{"compound": "IGZO (InGaZnO4)", "space_group": "P2/m", "system": "(Zn(Ga) + Zn(Ga)) complex, Ga and Zn ordered in rows, charge 0, spin 1, about C2h symmetry, nucleus: O with 1 Ga at 1.88 Å and 3 Zn at 1.95 to 2.20 Å, 2.8 Å from the atom with the most spin, mean of 4 alike", "method": "r2SCAN on HSE06 geometries", "electric quadrupole interaction constant eQV_zz/h of O-17 [MHz]": 3.85, "net unpaired spin inside the atomic Voronoi polyhedron [electrons]": 0.033}
{"compound": "adsorbed SiC(CH3)(NCH3)2 on Co(0001)", "method": "rev-vdW-DF2", "remark": "some starts fell apart, so it may be short-lived", "Bader net charge Q_ads [e]": -0.42, "change in work function due to adsorption of one adsorbate per 0.85 nm² [eV]": -1.45, "largest harmonic frequency of the adsorbed species [cm⁻¹]": 3063}
{"compound": "boron at a Σ7 (321)[-111] symmetrical tilt grain boundary in body-centered cubic molybdenum", "system": "solute coverage 1.08 atoms/nm²", "method": "RPBE", "remark": "the same calculation in r2SCAN missed its lab check", "lowest segregation energy E_seg,min with respect to the most stable solute site in bulk Mo (negative if bound) [eV]": -2.60}
{"compound": "AlTi2N", "space_group": "P63/mmc", "system": "H bound to the Ti vacancy", "method": "RPBE on rescaled r2SCAN geometries", "remark": "not checked against measurements", "common logarithm of the vacancy content per matrix atom that puts half of the H in H–vacancy complexes at 100 °C": -5.5, "common logarithm of the vacancy content per matrix atom that puts half of the H in H–vacancy complexes at 400 °C": -3.2, "common logarithm of the vacancy content per matrix atom that puts half of the H in H–vacancy complexes at 800 °C": -2.1}